{"compound": "Cs2TeO4 (caesium tellurate)", "space_group": "I-42m, no. 121", "system": "on the lattice of Rb2TeO4", "method": "r²SCAN", "remark": "without LO-TO splitting", "top zone-centre optical mode [cm^-1]": 815}
{"compound": "strontium lithium oxide (SrLi2O2)", "space_group": "I41/amd, no. 141", "method": "r²SCAN", "remark": "without LO-TO splitting", "top zone-centre optical mode [cm^-1]": 763}
{"compound": "CuSiPS", "space_group": "R3m, no. 160", "method": "r²SCAN", "remark": "without LO-TO splitting", "top zone-centre optical mode [cm^-1]": 575}
{"compound": "ZrSiC2", "space_group": "P63mc, no. 186", "method": "PBEsol", "remark": "without LO-TO splitting", "top zone-centre optical mode [cm^-1]": 823}
{"compound": "Hg2Br3I", "space_group": "Cm", "method": "BEEF-vdW", "remark": "without LO-TO splitting", "top zone-centre optical mode [cm^-1]": 236}
{"compound": "Al2NP", "space_group": "R3m, no. 160", "method": "PBEsol", "remark": "without LO-TO splitting", "top zone-centre optical mode [cm^-1]": 640}
{"compound": "Ca2LaSe3", "space_group": "Immm", "method": "rVV10", "remark": "without LO-TO splitting", "top zone-centre optical mode [cm^-1]": 190}
{"compound": "tantalum palladium silicide (Ta2PdSi2)", "space_group": "Immm, no. 71", "system": "on the lattice of Zr2PdSi2", "method": "r²SCAN", "remark": "without LO-TO splitting", "top zone-centre optical mode [cm^-1]": 430}